DFT results

CoCu (space group P-6m2, hexagonal) | DFT-LDA | D(E) averaged from about 0.2 eV below to about 0.2 eV above E_F: 1.185 states/eV per atom | ⟨v_F⟩: 2.755 10⁵ m/s | electron spin polarization in an energy window around E_F: -64.27 % | maximum spin magnetic moment on a single atom: 1.395 μ_B
PbSi3C2Ge2 (space group P3m1, trigonal) | GFN1-xTB (tight binding) | D(E) averaged from about 0.2 eV below to about 0.2 eV above E_F: 0.230 states/eV per atom
FeAlO3 (space group R32, rhombohedral) | GGA-PBEsol (remark: not the ground state) | D(E) averaged from about 0.2 eV below to about 0.2 eV above E_F: 0.597 states/eV per atom | electron spin polarization in an energy window around E_F: -5.87 % | maximum spin magnetic moment on a single atom: 3.524 μ_B
InAlO3 (space group Pm-3m, cubic) | DFT-LDA | D(E) averaged from about 0.2 eV below to about 0.2 eV above E_F: 0.248 states/eV per atom